First-principles data

Task: estimate the r2SCAN meta-GGA result for an extra Ir atom in amorphous SnO2 (charge -1, mean over cells' lowest sites) (remark: this method missed its lab check; a learned potential made the glass; charge or spin leaves the guest in some cells).
Answer: nearest-neighbour distance from Ir 2.02 Å

Q: What does r2SCAN meta-GGA give for an extra Ir atom in amorphous Hf2Si2O5N2 (charge +2, mean over cells' lowest sites) (remark: this method missed its lab check; a learned potential made the glass)?
A: The nearest-neighbour distance from Ir is 1.98 Å.

Q: What does r2SCAN meta-GGA give for an Ir atom dissolved interstitially in amorphous TiSi$_2$O$_6$ (charge +3, mean over cells' lowest sites) (remark: this method missed its lab check; a learned potential made the glass)?
A: The nearest-neighbour distance from Ir is 1.99 Å.